crystal & system & functional & remark & d_O-Ga [Å] & O–Si bond length to the adsorbate [Å] \\
\hline
bare (010) face of beta-Ga2O3 & surface O atom (bonded to Ga, and to Si of the adsorbate; 1.2 Å above the adsorbate-free surface's top heavy atom) beside reacted Si2Cl6 (split into Cl4Si2 (on O) and 2 × Cl (on Ga)), coverage 0.73 per nm² & r2SCAN+rVV10 & the surface is metastable, as it has a lower form; other products may be lower & 1.79 & 1.60 \\